Computed values

Formula & Case & Theory & Remark & Arrhenius activation energy of the forward reaction (250 °C) [eV] & Log10 of the rate constant of the forward reaction in s⁻¹ (250 °C) & Log10 of the reverse rate constant in s⁻¹ (250 °C) \\
\hline
amorphous HfO2 film surface with an areal OH density of 6.7/nm² & reaction C2H6ClOSi* + H* → C2H7ClOSi at a full inhibitor layer of dichlorodimethylsilane (bound by SiMe2Cl2 + H* → SiC2H6Cl* + HCl; 3.3 per nm²), supercell area of 1.19 nm² & transition-state theory on optB88-vdW//r2SCAN+rVV10 & r2SCAN+rVV10 missed its lab check on layers' densities and losses; one patch of a glass that a learned potential made; the saddle may be that of another motion & 0.58 & 8.3 & 11.4 \\